{"formula": "As₄ScSr₃Y", "sg": "P2₁/m", "xc": "r2SCAN", "density ρ [g/cm^3]": 4.44, "formation energy with respect to competing phases [meV atom⁻¹]": 56, "cohesive energy per atom [eV atom⁻¹]": 4.25}